Calculated properties

We ran hybrid DFT (HSE06) on As8 Cl18 F2 in P-1 and found that its calculated band gap E_g is 2.82 eV. When NF3 in I-43m is calculated with rev-vdW-DF2, the calculated band gap E_g is 6.16 eV. We ran DFT (r2SCAN) on B1 Hf5 N4 in I4/m and found that its calculated band gap E_g is 0.00 eV. When LiAlSiS4 in C2221 is calculated with hybrid DFT (HSE06), the calculated band gap E_g is 3.58 eV. We ran DFT (r2SCAN) on Hg2TeS in I-42d and found that its calculated band gap E_g is 0.00 eV. As measured, Al2 O3 (α, R-3c) has a band gap of 8.8 eV (300 K). We ran hybrid DFT (HSE06) on Al2 O3 in Pnma and found that its calculated band gap E_g is 6.69 eV. When O7 Se2 Tb2 in P42/ncm is calculated with DFT (r2SCAN) (remark: 4f levels left out), the calculated band gap E_g is 3.65 eV. We ran hybrid DFT (HSE06) on Ba1 Cu2 Si1 Te4 in Cc and found that its calculated band gap E_g is 1.10 eV.